Computed values

1. Sr3W2O9 (C2/c), Tb on Sr's site, site 4e at 0 0.24 0.25: r²SCAN with HSE06 band edges (remark: further charges may be stable) zero-phonon line for hole capture in charge state 0 3.57 eV, Franck–Condon shift for hole capture at charge 0 0.96 eV, mean phonon energy Eph for capture of a hole by the 0 charge state 74 meV, ΔEb (classical, nonradiative hole capture, q = 0) 1.76 eV, PL band maximum ħω_max for radiative capture of a VBM hole in charge state 0 2.60 eV, PL FWHM (300 K, hole capture, initial charge 0) 0.67 eV
2. α-CuAlCl₄, Cl vacancy defect, under the most favorable growth conditions for the defect: r²SCAN with HSE06 band edges defect formation energy at mid-gap 2.40 eV
3. Ca₂Ni₃CuSi₂ (P3m1), (101̄1)-oriented surface, terminated by Si over Ni: r²SCAN work function φ 4.18 eV
4. Cd₂ZnS₃ (Imm2), small electron polaron: r²SCAN (remark: no self-trapped carrier was found) trapping energy 0.00 eV
5. rhombohedral CoZrF₆, Co–Zr exchange defect, charge: 0: r²SCAN+U total energy change on exchanging the positions of two nearby atoms 2.55 eV
6. phase III KNO₃, (112̄0)-oriented surface, terminated by O over KNO, from the bulk band edges: HSE06 electron affinity (EA) 2.44 eV
7. NaTl-type NaIn, (1 0 0)-oriented surface, terminated by NaIn over NaIn: r²SCAN displacement of surface sodium atoms away from the middle of the slab 0.59 angstrom, displacement of surface indium atoms away from the middle of the slab 0.02 angstrom
8. PaP₂ (P4/nmm), (0 0 1)-oriented surface, terminated by P over Pa: r²SCAN displacement of surface phosphorus atoms away from the middle of the slab 0.07 angstrom
9. RuPS (P2₁/c), Cl-on-S substitution: DD-RSH-CAM (+/0) charge transition level above the VBM 0.40 eV, donor ionization energy (+/0) 0.64 eV, acceptor ionization energy (0/-) 0.78 eV, (0/-) charge transition level below the CBM 0.26 eV
10. trigonal Mg₃Bi₂, Co-on-Mg substitution, Wyckoff position 2d (1/3, 2/3, 0.37), most favorable growth conditions for the defect: r²SCAN+rVV10 with HSE06 band edges ΔEf(q = +1) with the Fermi energy at the VBM 1.91 eV, ΔEf(q = 0) with the Fermi energy at the VBM 1.36 eV, ΔEf(q = -1) with the Fermi energy at the VBM 1.56 eV
11. Hf₃GeO₈ (I4̄2m), (1 1 2)-oriented surface, terminated by O over O and 2 O, from the bulk band edges: HSE06 valence band maximum below the vacuum level 8.26 eV
12. monoclinic HfO₂, Co hopping between interstitial positions, +2 charge state, unpaired electrons: 1: HSE06 (remark: If the spin changes on the way, to 3 unpaired electrons, the barrier in r2SCAN could be as low as 3.10 eV; If the spin changes on the way, to 3 unpaired electrons, the barrier in HSE06 could be as low as 2.89 eV; In earlier runs, with structures that HSE06 relaxed itself, its barrier was 3.42 eV, so r2SCAN's may not suit this or the later methods; this method missed its lab check) energy barrier to migration along [1 0 1] 3.52 eV
13. SrPd₂P₂ (I4/mmm), (1 0 1)-oriented surface, terminated by P over Pd: r²SCAN displacement of surface phosphorus atoms away from the middle of the slab -0.10 angstrom
14. Cu₃AsO₄ (P4̄3m), (3 3 1)-oriented surface, terminated by 2 O over CuAs (out of Cu₃As) and O: r²SCAN work function φ 4.88 eV
15. cubic InP (F4̄3m), interstitial P: r²SCAN+rVV10 with HSE06 band edges (3+/2+) charge transition level above the VBM 0.06 eV, (3+/2+) charge transition level below the CBM 1.36 eV, (2+/+) charge transition level above the VBM 0.23 eV, (2+/+) charge transition level below the CBM 1.19 eV, (+/0) charge transition level above the VBM 0.71 eV, donor ionization energy (+/0) 0.71 eV
16. Mg₂B₂₄C (P4̄n2), (1 0 0)-oriented surface, terminated by 2 B over 2 B and B, from the bulk band edges: HSE06 valence band maximum below the vacuum level 6.12 eV